First-principles data

We ran DFT-HSE06 on the complex formed by lanthanum replacing hafnium and niobium replacing hafnium in monoclinic hafnium oxide in P2₁/c (charge +1, spin 1/2, about C1 symmetry, nucleus: O with 2 Hf at 2.04 to 2.09 Å, 1 O at 2.09 Å and 1 La at 2.35 Å, 2.09 Å from the atom with the most spin) and found that its net p spin on the atom (in its PAW sphere) is 0.409 electrons.
When Pt on Al's site in wurtzite AlN in P63mc (charge 0, spin 3/2, about C3v symmetry, nucleus: N with 3 Al at 1.87 to 1.88 Å and 1 Pt at 2.09 Å, 2.09 Å from the atom with the most spin, mean of 3 alike) is calculated with DFT-HSE06, the net p spin on the atom (in its PAW sphere) is 0.186 electrons.
When the complex formed by lanthanum replacing aluminum and an oxygen vacancy defect in alpha-alumina (charge +1, spin 1/2, about C1 symmetry, nucleus: O with 4 Al at 1.81 to 1.98 Å, 1.81 Å from the atom with the most spin) is calculated with DFT-HSE06, the net p spin on the atom (in its PAW sphere) is 0.015 electrons.